PBEsol gives a Na-for-Ba substitution in RuLaBa<sub>2</sub>O<sub>6</sub> in R-3 (1 in every 6 substituted) (remark: not the ground state) a net spin moment of the cell of 8 μB and a largest spin moment on one atom of 1.542 μB.

HSE06 predicts that a film, in (010) orientation, of CdMgS<sub>2</sub> (thickness of about 13 Å, with substitution of the outermost Mg by Zn) has a computed smallest direct gap of 1.204 eV.

BLYP predicts that CuAu<sub>3</sub>Mg<sub>4</sub> in R-3m (remark: doubtful: it includes the strain energy of another functional's geometry) has an energy of formation of -0.56 eV/atom.

r²SCAN predicts that NiK<sub>2</sub>Cl<sub>4</sub> in I4/mmm has an energy of formation of -1.72 eV/atom.